{"formula": "orthorhombic Ca3 F2 Ge1", "sg": "Cmcm, no. 63", "xc": "optB86b-vdW", "mean electron effective mass [m_e]": 0.17}
{"formula": "monoclinic F2 In1 Lu1 O2", "sg": "Pc, no. 7", "xc": "DFT (r2SCAN)", "mean electron effective mass [m_e]": 0.38}
{"formula": "hexagonal Be1 Bi1 Na1", "sg": "P6₃/mmc, no. 194", "xc": "DFT (r2SCAN)", "remark": "doubtful: two programs disagree under PBEsol", "mean electron effective mass [m_e]": 0.44}
{"formula": "rhombohedral ordered Rb₀.₈K₀.₂H", "sg": "R3̄m, no. 166", "xc": "r²SCAN+D3(BJ)", "remark": "doubtful", "mean electron effective mass [m_e]": 0.50}
{"formula": "monoclinic ordered In₂Se₂.₅S₀.₅", "sg": "Cm, no. 8", "xc": "r²SCAN+D3(BJ)", "mean electron effective mass [m_e]": 0.33}
{"formula": "triclinic In2 Mg1 Se2 Te2", "sg": "P1, no. 1", "xc": "DFT (r2SCAN)", "mean electron effective mass [m_e]": 0.18}
{"formula": "orthorhombic Au1 I4 Rb3", "sg": "Cmmm, no. 65", "xc": "DFT (r2SCAN)", "mean electron effective mass [m_e]": 0.46}
{"formula": "KPbIrH6", "sg": "F-43m", "xc": "DFT (PBEsol)", "mean electron effective mass [m_e]": 0.52}
{"formula": "monoclinic As1 Na2 S4 Sc1", "sg": "P2/m, no. 10", "xc": "DFT-LDA", "mean electron effective mass [m_e]": 0.28}
{"formula": "BaSr3H4N4", "sg": "Imm2", "xc": "DFT (PBEsol)", "mean electron effective mass [m_e]": 0.31}
{"formula": "SrCa5Ga4As8", "sg": "C2", "xc": "r²SCAN+D3(BJ)", "mean electron effective mass [m_e]": 0.35}
{"formula": "monoclinic Ba1 Br1 O1", "sg": "C2/m, no. 12", "xc": "r²SCAN+D3(BJ)", "remark": "doubtful: two programs disagree under rVV10", "mean electron effective mass [m_e]": 1.13}
{"formula": "CsRb2ScP2O8", "sg": "P-3m1", "xc": "DFT (r2SCAN)", "mean electron effective mass [m_e]": 1.38}
{"formula": "monoclinic Mo1 O4 Zn1", "sg": "C2/c, no. 15", "xc": "HISS", "mean electron effective mass [m_e]": 1.83}
{"formula": "tetragonal Mg5 O7 Zn2", "sg": "I4/mmm, no. 139", "xc": "DFT (PBEsol)", "mean electron effective mass [m_e]": 0.30}
{"formula": "tetragonal Ge1 Li2 Te4 Zn1", "sg": "I4̄, no. 82", "xc": "DFT (r2SCAN)", "remark": "doubtful", "mean electron effective mass [m_e]": 0.61}
{"formula": "monoclinic Cu2 O2 Sn1", "sg": "C2/c, no. 15", "xc": "HISS", "mean electron effective mass [m_e]": 0.35}
{"formula": "tetragonal Bi1 Br1 O2 Sn1", "sg": "I4mm, no. 107", "xc": "TM", "mean electron effective mass [m_e]": 0.28}
{"formula": "tetragonal Nb1 O6 Pb2 Sc1", "sg": "P4/mmm, no. 123", "xc": "DFT (PBEsol)", "remark": "doubtful", "mean electron effective mass [m_e]": 0.43}
{"formula": "trigonal Hg3 Mg3 Se5 Te1", "sg": "P3m1, no. 156", "xc": "TASK", "mean electron effective mass [m_e]": 0.13}
{"formula": "orthorhombic ordered Rb₀.₆Li₀.₄I", "sg": "Immm, no. 71", "xc": "DFT-LDA", "mean electron effective mass [m_e]": 0.28}
{"formula": "rhombohedral Al2 Ga1 In2 Sb5", "sg": "R3m, no. 160", "xc": "HSE12", "mean electron effective mass [m_e]": 0.08}
{"formula": "cubic K1 Rb1 Te1", "sg": "F4̄3m, no. 216", "xc": "WC", "mean electron effective mass [m_e]": 0.29}
{"formula": "rhombohedral Ag3 Sb1 Te3", "sg": "R3c, no. 161", "xc": "mTASK", "mean electron effective mass [m_e]": 0.37}